Within r2SCAN+rVV10, LaSbTe [Pnma] is found to have a shear modulus of 36 GPa and a Young's modulus of 89 GPa.
Ga4ON3 [No. 215] was studied in DFT-r2SCAN, where its shear modulus equals 74 GPa and its Young's modulus equals 193 GPa.
Within DFT-r2SCAN, Tm6HoS8 [No. 225] is found to have a shear modulus of 59 GPa and a Young's modulus of 147 GPa.
Within DFT-r2SCAN, BeCu2SiSe4 [No. 7] is found to have a shear modulus of 38 GPa and a Young's modulus of 98 GPa.
Zr5Li2N7 [No. 12] was studied in DFT-r2SCAN, where its shear modulus equals 134 GPa and its Young's modulus equals 328 GPa.
Os7ReHf8 [No. 221] was studied in DFT-r2SCAN, where its shear modulus equals 128 GPa and its Young's modulus equals 324 GPa.
Within DFT-r2SCAN, InMn [No. 123] is found to have a shear modulus of 41 GPa and a Young's modulus of 105 GPa.
Within DFT-r2SCAN, Ti3Po2O10 [No. 60] is found to have a shear modulus of 68 GPa and a Young's modulus of 177 GPa.